Simulation summary

rock-salt TiN (space group Fm-3m), Pd substituting for Ti, 3.7% Pd / HSE06 (remark: doubtful: the cells may differ in a second way, such as a distortion that only some of them made, so their differences needn't come from the stated change) / mean density of states in a window of roughly ±0.4 eV centred on E$_{F}$: 0.257 states/eV per atom